First-principles data

r2SCAN+rVV10 run on Li1 P1 S4 Tl2 (space group #70) finished: ΔHf = -0.64 eV/atom
r2SCAN run on Ag1 Cr1 I1 O6 (space group #163) finished: electric field gradient Vzz at I = 5.14 ×10²¹ V/m², quadrupole asymmetry parameter for iodine = 0.04, I quadrupolar coupling constant CQ (absolute value) = 85.5 MHz, highest NQR transition frequency for I = 25.6 MHz, electric field gradient Vzz at O = 12.8 ×10²¹ V/m², quadrupole asymmetry parameter for oxygen = 0.57
r2SCAN+rVV10 run on La2S3 (space group I-42d) finished: electron occupation of the 5d subshell per lanthanum atom = 1.8, electron occupation of the 4f subshell per lanthanum atom = 0.2, centroid of the occupied La 4f PDOS (E_VBM = 0) = -1.40 eV, electron occupation of the 3p subshell per sulfur atom = 4.7, centroid of the occupied S 3p PDOS (E_VBM = 0) = -1.86 eV
r2SCAN+rVV10 run on C16H8BrClF3NO (space group #2) finished: N quadrupolar coupling constant CQ (absolute value) = 3.94 MHz, highest NQR transition frequency for N = 3.04 MHz, electric field gradient Vzz at Br = 78.6 ×10²¹ V/m², quadrupole asymmetry parameter for bromine = 0.06, Br quadrupolar coupling constant CQ (absolute value) = 587 MHz, highest NQR transition frequency for Br = 294 MHz
r2SCAN run on Hf1 Ru2 Si1 (space group #63), Mössbauer hyperfine parameters of 99Ru finished: δ(Ru) relative to metallic Ru = -0.27 mm/s, Mössbauer quadrupole coupling of ruthenium = -0.68 mm/s, electric field gradient Vzz at Ru = -8.73 ×10²¹ V/m², quadrupole asymmetry parameter for ruthenium = 0.67
r2SCAN+rVV10 run on Na2AgSb (space group Cmcm) finished: electron effective mass along b = 0.24 m₀, electron effective mass along [001] = 0.52 m₀, electron effective mass me* along the a direction = 0.76 m₀
r2SCAN+rVV10 run on C12H12N2O2S2 (space group #2) finished: ΔHf = -0.15 eV/atom
r2SCAN run on Ir1 Mn1 Nb1 Ru1 (space group #216) finished: electron occupation of the 4d subshell per niobium atom = 4.1, band center ε_4d − EF of occupied Nb states = -3.56 eV, electron occupation of the 3d subshell per manganese atom = 5.5, band center ε_3d − EF of occupied Mn states = -3.03 eV, electron occupation of the 4d subshell per ruthenium atom = 7.4, band center ε_4d − EF of occupied Ru states = -2.80 eV
r2SCAN run on V5MoGe2 (space group P-4m2) finished: cell volume per atom = 13.6 Å³/atom
r2SCAN run on Ag5 In1 Y6 (space group #65) finished: wavelength at the reflectance minimum = 410 nm, reflectance at the dip = 32 %
r2SCAN+U run on Ge1 O4 V1 (space group #65) finished: max. atomic-sphere spin moment ms = 0.79 Bohr magnetons
r2SCAN+rVV10 run on C4H8N2O3 (space group #4) finished: stiffness coefficient c44 = 14.7 GPa, stiffness coefficient c55 = 13.5 GPa, stiffness coefficient c66 = 5.8 GPa, stiffness coefficient c15 = -11.3 GPa, stiffness coefficient c25 = -0.3 GPa, stiffness coefficient c35 = -17.8 GPa
r2SCAN shifted to the HSE06 gap run on ordered TaIrSn0.5Si0.5 (space group #6) finished: calculated optical absorption onset relative to Eg = 0.67 eV, direct absorption edge (α = 10 μm⁻¹) = 2.47 eV, direct optical absorption coefficient α at λ = 589 nm = 0.64 per μm, theoretical maximum power conversion efficiency of a 0.5 μm thick solar cell from direct absorption = 14.1 %
r2SCAN run on Mg8Cu2Ag (space group C2/m) finished: reflectivity (450 nm) = 84 %, reflectivity (550 nm) = 85 %, reflectivity (633 nm) = 81 %, reflectivity (650 nm) = 81 %
r2SCAN+rVV10 run on Cl1 La4 P3 (space group #65) finished: reflectivity (450 nm) = 26 %, reflectivity (550 nm) = 24 %, reflectivity (633 nm) = 20 %, reflectivity (650 nm) = 19 %
r2SCAN+rVV10 run on Rh1 Se1 Te2 Y4 (space group #10) finished: DOS at EF with SOC = 0.60 per eV per atom
r2SCAN run on Mo2 Na1 O8 Tl3 (space group #164) finished: mean Na Bader volume = 8.7 Å^3, mean Tl Bader volume = 27.9 Å^3, mean Mo Bader volume = 10.8 Å^3, mean O Bader volume = 16.8 Å^3
r2SCAN run on GdCuO3 (space group Pnma) finished: electron effective mass along b = 0.80 m₀, electron effective mass me* along the a direction = 2.7 m₀, electron effective mass along [001] = 2.9 m₀
r2SCAN run on Au1 La1 Pd1 Sn2 (space group #11) finished: ρλ product along the least favorable axis = 25.4 ×10⁻¹⁶ Ω m²
r2SCAN run on Ga1 Ni14 V1 (space group #123) finished: PDOS(EF) of vanadium 3d orbitals per eV per atom of V = 0.85, PDOS(EF) of nickel 3d orbitals per eV per atom of Ni = 1.08, PDOS(EF) of gallium 4s orbitals per eV per atom of Ga = 0.027, PDOS(EF) of gallium 4p orbitals per eV per atom of Ga = 0.22
r2SCAN run on Au1 Pd8 (space group #139) finished: interband ε2 averaged over 800–2500 nm = 42
r2SCAN+rVV10 shifted to the HSE06 gap run on Cs8 In2 O7 (space group #14) finished: direct absorption edge (α = 1 μm⁻¹) = 3.65 eV, calculated optical absorption onset relative to Eg = 0.26 eV, direct absorption edge (α = 10 μm⁻¹) = 4.39 eV, direct optical absorption coefficient α at λ = 589 nm = 0.00 per μm, theoretical maximum power conversion efficiency of a 0.5 μm thick solar cell from direct absorption = 0.7 %
r2SCAN+U run on Ba2 Cr2 F11 Rb1 (space group #139) finished: hole effective mass mh* in the (001) plane = 31 m₀
r2SCAN run on K1 O8 P2 Tc1 (space group #148) finished: NN P–O separation = 1.48 Å, NN Tc–O separation = 1.94 Å, NN K–O separation = 2.94 Å
r2SCAN run on V4Fe3Ru2 (space group P-3m1) finished: shortest V–V distance = 2.51 Å, NN V–Fe separation = 2.53 Å, NN V–Ru separation = 2.54 Å
r2SCAN run on Be1 S2 Zn1 (space group #8) finished: K0 = 86 GPa
r2SCAN run on La2RuZn (space group Amm2) finished: Zn quadrupolar coupling constant CQ (absolute value) = 17.1 MHz, highest NQR transition frequency for Zn = 4.65 MHz
r2SCAN run on As7 Ca4 Ir8 (space group #11) finished: ΔHf = -0.73 eV/atom
HSE06 run on As1 Mg1 O6 V1 (space group #163) finished: calculated direct band gap = 2.90 eV, calculated Eg^SOC = 2.81 eV
r2SCAN run on Eu4 Ir1 (space group #141) finished: L* (CIELAB colour) = 73, color coordinate a* = 3, b* = 0.00, chroma (C*ab) = 3
r2SCAN+U run on Eu1 Ge1 Zn1 (space group #194) finished: average spin moment per Eu atom including induced moments = 7.02 Bohr magnetons
r2SCAN run on Ba3WO6 (tribarium tungstate) (space group #2) finished: electron effective mass at 22° from [110] = 0.70 m₀, electron effective mass at 18° from [1−10] = 0.99 m₀, me* (5° from [001]) = 1.6 m₀